## Ce2TaC2 in Immm, (010) surface
r2SCAN meta-GGA results
work function: 3.10 eV

## TaCoB3 in Cmcm, (131) surface, no spin
r2SCAN meta-GGA results
work function: 4.67 eV